Computed values

zirconium sulfide (Zr$_{3}$S) (space group #82)
functional: PET-OMat-S (machine-learned potential)
lowest optical phonon at the zone centre (negative if imaginary): 64.96 cm⁻¹

wolframite-type zinc molybdate, arsenic substituting for oxygen (AsO) (2-fold site), site fraction 1/16
functional: DFT-HSE06
substitution energy: 5.01 eV

intermetallic LaPd$_{2}$Ga$_{2}$(100) (space group #129), 8.8 Å thick film
functional: DFT-PBEsol
surface energy: 1.22 J/m²

calcium magnesium ruthenium hydride (CaMgRuH$_{6}$) (space group #216), beryllium substituting for magnesium (BeMg), site fraction 1/8
functional: evGW0@PBEsol
calculated widest gap near the Fermi level: 3.755 eV
calculated gap between filled and empty levels: 3.755 eV

aluminum carbide (Al$_{2}$C) (space group #194), neutral vacancy on the carbon sublattice (VC), 54-atom supercell, C-rich conditions
functional: MACE-MPA-0 (machine-learned potential)
formation energy: 1.36 eV

hafnium aluminum nitride (Hf$_{6}$Al$_{2}$N) (space group #225)
functional: DFT-HSE06
density of states within about 0.2 eV of the Fermi level: 0.719 states/eV per atom

intermetallic MnAgAl$_{2}$(110) (space group #123), 5.9 Å thick film
functional: DFT (LDA)
magnetic moment: 0.72 μB per atom

cesium sodium titanium fluoride (Cs$_{2}$NaTiF$_{6}$) (space group #225), neutral vacancy on the fluorine sublattice (VF), 30-atom supercell, elemental reference states
functional: DFT-PBEsol
formation energy: 6.04 eV

ordered InP$_{0.5}$As$_{0.25}$Sb$_{0.25}$ (space group #38), sulfur substituting for arsenic (SAs) (site 1 of 2), 25% S-doped
functional: DFT-r2SCAN
lattice constant a: 4.342 Å
lattice constant b: 8.657 Å
lattice constant c: 24.47 Å
mean distance from the doped site to its 4 nearest neighbours: 2.672 Å
change in volume per atom: 0.500 %

potassium germyl (KGeH$_{3}$) (space group #6), tin substituting for germanium (SnGe), site fraction 1/6
functional: DFT-HSE06
calculated widest gap near the Fermi level: 3.451 eV
calculated gap between filled and empty levels: 3.451 eV

Cu3Au5In (space group Cm)
functional: PET-MAD-S 1.6 (machine-learned potential)
remark: doubtful: the cell and its end members may not have kept one structure
energy of mixing from Au8In and Cu8In in the C2/m structure: -18.09 meV/atom

V6PdAl (space group Pm-3)
functional: DFT (LDA)
density of states within about 0.4 eV of the Fermi level: 1.357 states/eV per atom

hafnium niobium molybdenum nitride (Hf$_{3}$NbMo$_{2}$N$_{6}$) (space group #146), tantalum substituting for niobium (TaNb), site fraction 1/4
functional: r²SCAN+SOC
density of states within about 0.4 eV of the Fermi level: 0.267 states/eV per atom

zirconium palladium oxide (ZrPd$_{2}$O$_{6}$) (space group #162), (11$\bar{2}$0) face, 7.6 Å thick film
functional: HISS
calculated smallest direct gap: 2.376 eV

Ga$_{2}$Se$_{2}$Te (space group #109), titanium substituting for gallium (TiGa), site fraction 1/16
functional: r²SCAN+rVV10
net spin moment of the cell: 1 μB
largest spin moment on one atom: 0.861 μB

intermetallic Au$_{2}$Ag$_{7}$Ga$_{2}$(110) (space group #12), 13.9 Å thick film
functional: vdW-DF2
work function: 4.73 eV

AgHg$_{3}$O$_{6}$Sb (space group #167)
functional: r²SCAN+D3(BJ)
remark: doubtful: it includes the strain energy of another functional's geometry
formation energy: -0.78 eV per atom

scandium gallium aluminum nitride (ScGa$_{3}$Al$_{2}$N$_{6}$) (space group #115), zinc substituting for gallium (ZnGa) (site 1 of 2), site fraction 1/12
functional: DFT-PBEsol
remark: doubtful
net spin moment of the cell: 0.331 μB
largest spin moment on one atom: 0.076 μB

barium molybdenum fluoride (BaMoF$_{6}$) (space group #166)
functional: DFT-r2SCAN
remark: doubtful: the run may have ended in a false, metastable or unconverged electronic or spin state
calculated band gap: 0.00 eV

strontium titanate (SrTiO$_{3}$) (space group #148), (10$\bar{1}$1) face, 13.3 Å thick film
functional: r²SCAN+D3(BJ)
calculated band gap: 4.12 eV
experiment: bulk SrTiO3 (perovskite): band gap = 3.2 eV (approximate value)

Nb2W2O11 (space group R-3m)
functional: DFT (LDA)
electron effective mass: 0.60 electron masses

hafnium niobium boride (HfNb$_{2}$B$_{4}$) (space group #71), neutral vacancy on the boron sublattice (VB) (3-fold site), cell size N$_{atoms}$ = 35
functional: HISS
density of states within about 0.4 eV of the Fermi level: 0.177 states/eV per atom

Zr4SeS7 (space group R3m)
functional: DFT-r2SCAN
transverse speed of sound in a polycrystal: 2.775 km/s
elastic Debye temperature: 316.3 K

PrAlO3 (space group R-3c)
functional: TASK
largest spin moment on one atom: 1.845 μB

ordered Ga$_{0.125}$Al$_{0.875}$P$_{0.375}$As$_{0.625}$ (space group #6)
functional: DFT-PBEsol
lattice constant a: 9.683 Å
lattice constant b: 3.956 Å
lattice constant c: 9.689 Å

MgZnSe2 (space group Cm), neutral Mg-on-Zn antisite (site 3 of 3), 24-atom cell
functional: PBE0
calculated widest gap near the Fermi level: 3.666 eV
calculated gap between filled and empty levels: 3.666 eV

niobium vanadium oxide (NbVO$_{5}$) (space group #11)
functional: r²SCAN+D3(BJ)
energy of mixing from V2O5 and Nb2O5 in the P21/m structure: 33.27 meV/atom

HfNbSeTe3 (space group Pm), neutral Nb-on-Te antisite (site 2 of 3), 24-atom cell, from the pure elements
functional: r²SCAN+D3(BJ)
formation energy: 3.30 eV

(101)-oriented rubidium hexaiodopalladate surface (space group I4/m, no. 87), 19.0 Å thick
functional: mTASK
electron affinity: 4.81 eV

yttrium scandium aluminum nitride (YScAl$_{2}$N$_{4}$) (space group #10), tin substituting for scandium (SnSc), site fraction 1/4
functional: DFT (LDA)
calculated widest gap near the Fermi level: 0.838 eV
calculated gap between filled and empty levels: 0.000 eV

intermetallic PdNiIn$_{3}$(11$\bar{2}$0) (space group #164), 4.4 Å thick film
functional: HSE12s
remark: doubtful: it includes the strain energy of another functional's geometry
surface energy: 0.96 J/m²

ordered Rb$_{0.5}$Na$_{0.5}$MgP (space group #99), strontium substituting for rubidium (SrRb), site fraction 1/8
functional: PET-OMat-S (machine-learned potential)
substitution energy: -0.68 eV